When a Mo atom (bonded to 2 O and 2 Cl, and to 2 Mo of the surface) of intact adsorbed MoO2Cl2 on pristine molybdenum (110) substrate (at a coverage of 0.89/nm²) is calculated with RPBE ΔSCF on r²SCAN+rVV10 geometries (remark: its lab check passed, but had no case like this; partly dissociated, with a bond stretched by over 18%; at best metastable, as a reacted form is lower; less sure for a transition metal in a compound), the core-level Mo 3d5/2 binding energy (from the Fermi level, calibrated to one measured line) is 228.08 eV and the core-level Mo 3d5/2 binding-energy shift (relative to the substrate's own line) is 0.18 eV.